First-principles data

orthorhombic AlMn₂Nd₂GeSi₂ (Amm2, orthorhombic) | r2SCAN (remark: 4f moments left out) | maximum local magnetic moment: 3.48 μ_B | magnetisation μ_0M: 0.00 T | magnitude of the spin polarisation P at the Fermi energy: 0.00 % | energy gain of the FM state over the most stable alternative spin configuration: -52.9 meV per magnetic atom
cubic Pd₆NiCa (Fm3̄m, cubic) | r2SCAN | maximum local magnetic moment: 1.26 μ_B | magnetisation μ_0M: 0.00 T | magnitude of the spin polarisation P at the Fermi energy: 0.00 % | energy gain of the FM state over the most stable alternative spin configuration: -71 meV per magnetic atom
monoclinic Pd₂V (C2/c, monoclinic) | r2SCAN | maximum local magnetic moment: 1.68 μ_B | magnetisation μ_0M: 0.00 T | magnitude of the spin polarisation P at the Fermi energy: 0.00 % | energy gain of the FM state over the most stable alternative spin configuration: -101 meV per magnetic atom
monoclinic Mn₃Sb₈ (C2/c, monoclinic) | r2SCAN | maximum local magnetic moment: 3.87 μ_B | magnetisation μ_0M: 0.44 T | magnitude of the spin polarisation P at the Fermi energy: 93 % | energy gain of the FM state over the most stable alternative spin configuration: 4 meV per magnetic atom
Co2Sc2Se5 (Cmc21) | r²SCAN+rVV10 | maximum local magnetic moment: 2.39 μ_B | magnetisation μ_0M: 0.00 T | energy gain of the FM state over the most stable alternative spin configuration: -83 meV per magnetic atom
NaSrNbVO6 (I4122) | r2SCAN | maximum local magnetic moment: 0.95 μ_B | magnetisation μ_0M: 0.10 T | magnitude of the spin polarisation P at the Fermi energy: 100 % | energy gain of the FM state over the most stable alternative spin configuration: 5 meV per magnetic atom
MgFe2ScN3 (Cm) | r2SCAN | maximum local magnetic moment: 2.92 μ_B | magnetisation μ_0M: 0.00 T | energy gain of the FM state over the most stable alternative spin configuration: -215.2 meV per magnetic atom
AgCuNi2Fe2O4(BO3)2 (Pbam) | r²SCAN+U | maximum local magnetic moment: 3.96 μ_B | magnetisation μ_0M: 0.39 T | magnitude of the spin polarisation P at the Fermi energy: 22 % | energy gain of the FM state over the most stable alternative spin configuration: -57 meV per magnetic atom
NiFeHfO5 (Pna21) | r²SCAN+U | maximum local magnetic moment: 3.87 μ_B | magnetisation μ_0M: 0.00 T | energy gain of the FM state over the most stable alternative spin configuration: -63 meV per magnetic atom
orthorhombic Pd₂FeSe₂ (Ibam, orthorhombic) | r2SCAN | maximum local magnetic moment: 2.75 μ_B | magnetisation μ_0M: 0.00 T | magnitude of the spin polarisation P at the Fermi energy: 0.00 % | energy gain of the FM state over the most stable alternative spin configuration: -85 meV per magnetic atom
triclinic Ag₂Cu₂O₅Se (P1̄, triclinic) | r²SCAN+rVV10 | maximum local magnetic moment: 0.59 μ_B | magnetisation μ_0M: 0.00 T
orthorhombic SnCoGe (Pmc2₁, orthorhombic) | r2SCAN | maximum local magnetic moment: 1.02 μ_B | magnetisation μ_0M: 0.00 T | magnitude of the spin polarisation P at the Fermi energy: 0.00 % | energy gain of the FM state over the most stable alternative spin configuration: -43 meV per magnetic atom
hexagonal NiMg₂P₂ (P6₃/mmc, hexagonal) | r²SCAN+rVV10 | maximum local magnetic moment: 0.18 μ_B | magnetisation μ_0M: 0.06 T | magnitude of the spin polarisation P at the Fermi energy: 19 % | energy gain of the FM state over the most stable alternative spin configuration: 10 meV per magnetic atom
triclinic Al₁₁FeMn₃ (P1, triclinic) | r2SCAN | maximum local magnetic moment: 2.39 μ_B | magnetisation μ_0M: 0.18 T | magnitude of the spin polarisation P at the Fermi energy: 8 %
orthorhombic FeCr₂P₃ (Pnma, orthorhombic) | r2SCAN | maximum local magnetic moment: 1.92 μ_B | magnetisation μ_0M: 0.00 T | magnitude of the spin polarisation P at the Fermi energy: 0.00 % | energy gain of the FM state over the most stable alternative spin configuration: -52 meV per magnetic atom
rhombohedral Ti₅LaBa₄H₆O₉ (R3m, rhombohedral) | r2SCAN | maximum local magnetic moment: 0.73 μ_B | magnetisation μ_0M: 0.04 T | magnitude of the spin polarisation P at the Fermi energy: 97 % | energy gain of the FM state over the most stable alternative spin configuration: -20 meV per magnetic atom